- aqueous [Ga(C6H4O2)3]³⁻, octahedral, singlet, ligand bound by 6 phenolic O; ligand, in any protonation state: catecholate: B3LYP-D4/C-PCM with no outer waters zero-point energy 680.6 kJ/mol, coordination number of Ga 6